Simulation summary

Compound; System; Theory; Remark; Energetically favoured charge state with the Fermi level at the valence-band maximum of single-layer WSe2 [e]; Most stable charge state for EF at the CBM of single-layer WSe2 [e]
O vacancy near the interface of an amorphous Al2O3 layer on a WSe2 monolayer; at a depth of 2.5 Å in amorphous Al2O3 from interface 2, 3-fold coordinated by Al; r²SCAN+rVV10; "one site in one model; shallow levels aren't counted; a lower structure may be missing"; 2; 0.00